Calculated properties

* monoclinic Pt₄CuSn (#12): r2SCAN meta-GGA imaginary part of the dielectric constant due to interband transitions at 0.5 eV 75, imaginary part of the dielectric constant due to interband transitions at 0.75 eV 40, imaginary part of the dielectric constant due to interband transitions at 1 eV 32, imaginary part of the dielectric constant due to interband transitions at 1.25 eV 28, imaginary part of the dielectric constant due to interband transitions at 1.5 eV 23, imaginary part of the dielectric constant due to interband transitions at 2 eV 16
* tetragonal ScZr₂Co₃ (#123): r2SCAN meta-GGA imaginary part of the dielectric constant due to interband transitions at 0.5 eV 30, imaginary part of the dielectric constant due to interband transitions at 0.75 eV 17, imaginary part of the dielectric constant due to interband transitions at 1 eV 12, imaginary part of the dielectric constant due to interband transitions at 1.25 eV 11, imaginary part of the dielectric constant due to interband transitions at 1.5 eV 12, imaginary part of the dielectric constant due to interband transitions at 2 eV 16
* Mg6RhSn2 (P-62m): r2SCAN meta-GGA imaginary part of the dielectric constant due to interband transitions at 0.5 eV 50, imaginary part of the dielectric constant due to interband transitions at 0.75 eV 32, imaginary part of the dielectric constant due to interband transitions at 1 eV 20, imaginary part of the dielectric constant due to interband transitions at 1.25 eV 17, imaginary part of the dielectric constant due to interband transitions at 1.5 eV 23, imaginary part of the dielectric constant due to interband transitions at 2 eV 33
* tetragonal Sr₂CaSnN (#123): r²SCAN+rVV10 imaginary part of the dielectric constant due to interband transitions at 0.5 eV 16, imaginary part of the dielectric constant due to interband transitions at 0.75 eV 16, imaginary part of the dielectric constant due to interband transitions at 1 eV 9.5, imaginary part of the dielectric constant due to interband transitions at 1.25 eV 3.6, imaginary part of the dielectric constant due to interband transitions at 1.5 eV 2.0, imaginary part of the dielectric constant due to interband transitions at 2 eV 1.9
* orthorhombic YSc₂Al₂ (#63): r2SCAN meta-GGA imaginary part of the dielectric constant due to interband transitions at 0.5 eV 37, imaginary part of the dielectric constant due to interband transitions at 0.75 eV 26, imaginary part of the dielectric constant due to interband transitions at 1 eV 27, imaginary part of the dielectric constant due to interband transitions at 1.25 eV 29, imaginary part of the dielectric constant due to interband transitions at 1.5 eV 33, imaginary part of the dielectric constant due to interband transitions at 2 eV 26
* rhombohedral Sr₂Rh₃Sn (#166): r2SCAN meta-GGA imaginary part of the dielectric constant due to interband transitions at 0.5 eV 52, imaginary part of the dielectric constant due to interband transitions at 0.75 eV 43, imaginary part of the dielectric constant due to interband transitions at 1 eV 28, imaginary part of the dielectric constant due to interband transitions at 1.25 eV 29, imaginary part of the dielectric constant due to interband transitions at 1.5 eV 28, imaginary part of the dielectric constant due to interband transitions at 2 eV 19
* hexagonal Zr₂Co₃Al (#194): r2SCAN meta-GGA imaginary part of the dielectric constant due to interband transitions at 0.5 eV 75, imaginary part of the dielectric constant due to interband transitions at 0.75 eV 57, imaginary part of the dielectric constant due to interband transitions at 1 eV 46, imaginary part of the dielectric constant due to interband transitions at 1.25 eV 43, imaginary part of the dielectric constant due to interband transitions at 1.5 eV 38, imaginary part of the dielectric constant due to interband transitions at 2 eV 27
* orthorhombic Fe₃Ni₄ (#71): r2SCAN meta-GGA imaginary part of the dielectric constant due to interband transitions at 0.5 eV 30, imaginary part of the dielectric constant due to interband transitions at 0.75 eV 17, imaginary part of the dielectric constant due to interband transitions at 1 eV 16, imaginary part of the dielectric constant due to interband transitions at 1.25 eV 20, imaginary part of the dielectric constant due to interband transitions at 1.5 eV 26, imaginary part of the dielectric constant due to interband transitions at 2 eV 27